We ran r2SCAN on a neutral N vacancy in Li7AuN2 (Cmmm) (40-atom cell, from the pure elements) (remark: doubtful) and found that its ΔE_f is 1.6 eV. When the neutral Ba vacancy (VBa) (10-fold site) in Ba3InS4Cl (I4/mcm) (36-atom supercell) is calculated with r2SCAN+D3(BJ), the calculated largest E_g near the Fermi energy is 3.298 eV and the calculated energy gap between occupied and unoccupied states is 0.000 eV. When the (11-20) surface of barium hydride nitride (P-3m1) (3.9 Å thick) is calculated with PBEsol, the VBM depth below vacuum is 1.8 eV. When neutral Sn on the Rh site (SnRh) in RuRhZnSn (F-43m) (32-atom supercell) is calculated with r2SCAN, the electronic density of states near the Fermi level (within about 0.4 eV) is 0.289 states/eV per atom. When PdPtNi4B2 (Amm2) is calculated with HSE12+SOC (remark: doubtful: it relaxed to a cell whose proportions differ from the given one's by over 8%), the electronic density of states near the Fermi level (within about 0.4 eV) is 0.292 states/eV per atom and the energy of mixing ΔE_mix (reference states: PtNi2B and PdNi2B, both in space group Cmcm) is -2.647 meV/atom. We ran r2SCAN on the (001) surface of scandium chromite (Pnma) (10.0 Å thick) (remark: not the ground state) and found that its largest atomic spin magnetic moment is 2.515 μ_B. When a thin film exposing the (010) face of plumbic oxide (approx. thickness 15 Å, S instead of the outermost O) is calculated with r2SCAN, the work function φ is 6.3 eV. We ran EV93 on a neutral Hg vacancy (site 3 of 4) in CdHg4Zn3S8 (P3m1) (48-atom cell) (remark: doubtful: the moment doesn't fit the electron count, so bands are partly filled on this k-mesh) and found that its total spin moment m_s of the cell is 1.5 μ_B and its largest atomic spin magnetic moment is 0.142 μ_B. We ran r2SCAN on Ag2VAsO6 (P-1) and found that its a-axis lattice constant is 6.378 angstrom, its lattice parameter b is 6.425 angstrom and its unit-cell edge length c is 7.101 angstrom. We ran LDA on the (110) surface of Ag5Al2 (I4/mmm) (6.5 Å thick) (remark: doubtful: it includes the strain energy of another functional's geometry) and found that its surface energy per unit area is 1.3 J m⁻². When the (110) surface of MoAs2 (C2/m) (12.1 Å film) is calculated with r2SCAN, the average nearest-neighbour interatomic distance is 2.533 angstrom, the film thickness t from the outermost nuclear positions is 11.40 angstrom and the minimum distance between any two atoms is 2.434 angstrom. We ran rMS-RPBEl on Br at the Te position (BrTe) in A15 Nb3Te (1 of 16 replaced) (remark: doubtful: it includes the strain energy of another functional's geometry) and found that its energy of substitution is 3.1 eV. We ran HSE06 on the (110) surface of TaRhAl2 (P4/mmm) (4.1 Å thick) (remark: doubtful: it includes the strain energy of another functional's geometry) and found that its surface energy per unit area is 2.0 J m⁻². We ran r2SCAN+SOC on Cl at the F position (ClF) in ReO3-type scandium(III) fluoride (1 of 24 replaced) and found that its energy of substitution is 2.9 eV. When chalcopyrite cadmium silicon diarsenide is calculated with HSE06, the E_f is -0.2 eV per atom. Measurements on it find a formation enthalpy of -74.5 kJ/mol, or -0.193 eV/atom. We ran HISS on the (110) surface of elpasolite cesium sodium iron chloride (14.5 Å thick) and found that its VBM depth below vacuum is 8.1 eV. When the (110) surface of In5Sn6 (C2/m) (16.2 Å thick) is calculated with LDA, the work function φ is 4.3 eV. When Bi2Sb4Se9 (P-1) is calculated with rev-vdW-DF2, the E_f is -0.3 eV per atom. We ran r2SCAN on the (001) surface of PbF3 (Fm-3m) (18.0 Å thick) and found that its calculated band gap is 2.5 eV. When Bi at the Sn position (BiSn) in AuSn2 (C2/c) (1 of 16 replaced) is calculated with r2SCAN, the electronic density of states near the Fermi level (within about 0.4 eV) is 0.420 states/eV per atom. When S at the O position (SO) in BaCu2O2 (I41/amd) (1 of 12 replaced) is calculated with r2SCAN, the a-axis lattice constant is 5.786 angstrom, the unit-cell edge length c is 10.20 angstrom, the average of the 2 shortest interatomic distances from the doping site is 2.095 angstrom and the relative variation of the volume per atom is 3.703 %. When Re at the Ag position (ReAg) in AgNCO (P21/m) (1 of 8 replaced) is calculated with rVV10 (remark: doubtful: the result may have an error that comes from the set-up or the analysis), the largest atomic spin magnetic moment is 1.893 μ_B. When a neutral Li-on-Rh antisite in Li2CuRhO4 (P2/m) (32-atom cell, from the pure elements) is calculated with SevenNet-0 (machine-learned potential), the ΔE_f is -1.0 eV. We ran HSE06 on a neutral H interstitial (H(i)) in ZrNbN2 (P63mc) (32-atom supercell) and found that its electronic density of states near the Fermi level (within about 0.4 eV) is 0.279 states/eV per atom.